- pristine CoSi$_{2}$(111) terminated by a complete Si–Co–Si triple layer, surface Co atom (bonded to 7 Si, and to Si of the adsorbate; 0.4 Å below the adsorbate-free surface's top heavy atom) beside intact adsorbed SiH2(NEt2)2, coverage 0.91 per nm²: RPBE ΔSCF on r2SCAN+rVV10 geometries (remark: its lab check passed, but had no case like this; partly dissociated, with a bond stretched by over 18%; at best metastable, as a reacted form is lower) Co 2p3/2 chemical shift referenced to the substrate's own Co 2p3/2 line 0.08 eV
- aqueous-phase scission of the yttrium–oxygen bond in YCl$_{2}$(H$_{2}$O)-OY(OH)$_{2}$(H$_{2}$O) (a molecular model for Y$_{2}$O$_{3}$) by the F⁻ ion, 3 further explicit waters, etchant at 1 mol/L, a path on which the metal first binds the new group: ωB97M-V/C-PCM//B3LYP-D4 (remark: this method missed its lab check; the change with temperature is unreliable; the metal has fewer neighbors than in many solids, so may react far more easily than its film; the metal may hold too few waters; ωB97M-V's barriers on metals are below measured ones; forms with a further bridge, which can be much lower, were left out) log10 of the reaction rate per bond in 1/s from the Eyring equation at 80 °C with 1 M etchant 2.4
- I substituting for S in free-standing monolayer 1T-SnS$_{2}$: DFT-HSE06 (remark: a lower bound, as the guest's own compounds aren't counted; not checked against measurements) uncharged-defect formation energy (Sn-rich, μ_I from solid I) 0.30 eV, uncharged-defect formation energy (S-rich, μ_I from solid I) 0.98 eV
- β-silicon nitride (space group P6$_{3}$/m), N-site As (As$_\text{N}$), charge +1, spin 1/2, on the N site with 3 Si at a mean 1.73 Å, about C3h symmetry, nucleus: Si with 4 N at 1.72 to 1.74 Å, 3.98 Å from the atom with the most spin, mean of 6 alike: DD-PBE0 on HSE06 geometries (remark: this charge is never the stable one) atomic spin population (Voronoi partitioning) 0.000 electrons
- WN (tungsten mononitride) (space group Pm$\bar{3}$m), F diffusing interstitially, at rest F takes a site of N and pushes that atom out, at the highest saddle for diffusion in three dimensions, F next to 3 W and 3 N: DFT-r2SCAN shortest F-W interatomic distance 1.95 Å, shortest F-N interatomic distance 2.15 Å, distance between the F atom and the closest W site of the perfect lattice 1.68 Å, jump length λ of the fluorine atom 2.61 Å
- α-SiO$_{2}$(0001) (quartz) with 9.7 geminal Si–OH groups per nm², Al atom (bonded to 3 Cl, and to O of the surface) of intact adsorbed AlCl3, coverage 0.70 per nm²: r2SCAN+rVV10 shortest Al–Cl bond length 2.10 Å, Al-Cl bond length (max) 2.13 Å, Al–O(surf) bond length 1.86 Å, vertical position with respect to the top non-H surface atom prior to adsorption 1.9 Å
- cyclo[CH2CH2CHCHCH] adsorbed on Ni/Si-terminated NiSi(010) (axes b < a < c): RPBE//rev-vdW-DF2 (remark: the same calculation in rev-vdW-DF2 missed its lab check) formation energy w.r.t. CH$_{4}$(g) + H$_{2}$(g) 5.28 eV
- saturated AlN(10$\bar{1}$0) with one Al–NH$_{2}$ bond per topmost Al and one N–H bond per topmost N, band of the scissor of NH2 bonded to Al and Hf (mixed with the scissor of NH2 bonded to Al; one mode per cell) at the reacting site after the step N-H* + HfCl4 → N-HfCl3* + HCl, 0.9 nm² cell: r2SCAN+rVV10 (remark: noisy force constants; the product may have lower forms) assigned motion's contribution to the vibrational band 55 %
- the reaction CH2CH* + O* → CH2C* + OH* on Pt(111): rev-vdW-DF2 carbon-hydrogen distance in the activated complex (bond being broken) 1.37 Å, TS H···O distance (bond formation) 1.32 Å, modulus of the imaginary harmonic frequency of the transition structure on a rigid slab 1627 cm-1, net charge on the adsorbate at the saddle point (Bader partitioning) -0.61 e, zero-point vibrational energy correction to the forward reaction barrier -0.15 eV
- Ti2AlC (space group P63/mmc): DFT-r2SCAN clamped-ion bulk modulus under uniform strain 170 GPa
- atomic H adsorbed on TiN(111), with a full layer of NH in the places of the next N, coverage 1.08 per nm²: vdW-DF2 (remark: not checked against measurements; an idealized termination) E$_{ads}$ (negative for stable adsorption) -2.01 eV, adsorption energy relative to ½ H$_{2}$ 0.44 eV
- rhombohedral indium monoselenide, Se-site As (As$_\text{Se}$), on the 3a site with 3 In neighbours at a mean 2.65 Å: r2SCAN+rVV10 with HSE06 band edges (remark: this method missed its lab check) q$_{max}$ (stable charge states) 0.00 e, lowest stable net charge -1 e
- the gas-phase dissociative electron attachment e⁻ + AlMe2(SH) → AlMe2 + SH⁻: r2SCAN-D4//ωB97X-D3(BJ) (remark: not checked against measurements) thermochemical onset at 0 K 1.87 eV
- Si$_{4}$O$_{5}$N$_{2}$ on (001) silicon, Si dangling bond (backed by three Si, a centre of the Pb family) near the interface, 0.9 Å into the Si from interface 1, total charge 0, reaction: Si• + HF → Si-F + H: HISS (remark: one path at one site in one model; a route with other bond changes is lower; the released atom ends up bonded, not free; an end point may not be fully relaxed; more than one step, with one saddle converged; the path dips below its start; not checked against measurements) forward activation energy 0.89 eV
- rutile titanium dioxide (space group P4$_{2}$/mnm), Ti-site Ga (Ga$_\text{Ti}$): r2SCAN with HSE06 band edges (remark: a charge may not be stable; this method missed its lab check) q$_{max}$ (stable charge states) 1 e
- ordered Sc$_{0.125}$Al$_{0.875}$N (space group Cm), Al-site Mo (Mo$_\text{Al}$), an ordered alloy, on the 2a site with 4 N neighbours at a mean 1.91 Å: r2SCAN with HSE06 band edges (remark: such peaks were too low in GaN) vertical emission energy for radiative electron capture by the +2 state 2.67 eV